First-principles data

monoclinic HfO₂, interstitial C atom, charge +3, spin 1/2, about C1 symmetry, nucleus: Hf with 7 O at 2.01 to 2.33 Å, 4.52 Å from the atom with the most spin by r²SCAN on HSE06 geometries (remark: this charge is never the stable one) → spin-up minus spin-down electron count in the atom's Voronoi cell 0.006 electrons
gas-phase reaction Ti(tBu)(OMe)3 → Ti(OMe)3 + tBu by ωB97M(2)//PBE0-D3(BJ) → bond dissociation enthalpy at 298 K 210.3 kJ mol⁻¹
gaseous MeCHO, name: acetaldehyde by ωB97M-V//ωB97X-D3(BJ) → cation relaxation energy (E_relaxed − E_neutral geometry) -0.04 eV
HfO₂ with an interfacial layer of SiO₂ on Si₀.₅Ge₀.₅(001) strained to match silicon, mean line of the regular Si atoms inside the amorphous SiO2 on the channel's upper face in a stack by PBEsol ΔSCF on HSE06 geometries (remark: one small model of the interface; the alloy is an ordered stand-in; includes this model's interface dipole) → E_B(Si 2p) vs. Si₀.₅Ge₀.₅ VBM, calibrated on one measured line 103.49 eV
Si0.5Ge0.5(100)-(2×1), with one Cl on each dimer atom, etch step (*Ge)GeCl3 + Cl(g) → *Ge• + GeCl4(g) (Cl• breaking the last Ge-Ge back bond; once the site has reacted with 2 Cl2), at a site where one Ge atom starts bonded to Cl at 2.17, Cl at 2.17, Cl at 2.18, Ge at 2.57 Å, 1.22 nm² cell by transition-state theory on RPBE//r²SCAN+rVV10 (remark: r2SCAN+rVV10 missed its lab check on barriers; a lower path may exist; includes the strain of a crowded layer; one random arrangement of the alloy; semilocal DFT tends to lower or remove radicals' barriers; without the halogen atom's spin-orbit coupling) → log10 of the rate of passing over the activation barrier in s⁻¹ per available site, gas reactant at 1 Torr, 25 °C -0.8, log10 of the rate of passing over the activation barrier in s⁻¹ per available site, gas reactant at 1 Torr, 250 °C 1.3, log10 of the rate of passing over the activation barrier in s⁻¹ per available site, gas reactant at 1 Torr, 600 °C 2.5
reaction Ti(Cp)* → Ti(cyclo[CCHCHCHCH])* + H* on Si-terminated C49-TiSi2(021) (axes a < c < b) by harmonic transition-state theory on RPBE//rev-vdW-DF2 → log10 k_f(200 °C) in s⁻¹ -10.0, log10 k_f(300 °C) in s⁻¹ -6.1, log10 k_f(400 °C) in s⁻¹ -3.3, log₁₀(k_−1/s⁻¹), reverse step, per site with θ = 1 for each reacting adsorbate, T = 300 °C -0.1
bare monoclinic ZrO₂(1̄11) substrate, ordered monolayer of the sulfonic acid C18H38O3S (R-SO3H → RSO3* + H*, R = octadecyl, H* on a surface anion), coverage 2.25 molecules nm⁻², 1 per surface cell by rev-vdW-DF2 (remark: this kind of calculation missed its lab check; such tilts were far too large) → chain tilt θ_t away from the perpendicular to the surface 67 deg
ordered In₀.₇₅Al₀.₂₅As (P4̄3m), P at the Al position, alloy with ordered site occupancies by HSE06 → nearest-neighbour distance d_NN of P (neighbour: As), charge +2 2.37 angstrom, P off-site displacement, q = +2 0.01 angstrom, nearest-neighbour distance d_NN of P (neighbour: As), charge 0 2.36 angstrom, P off-site displacement, q = 0 1.38 angstrom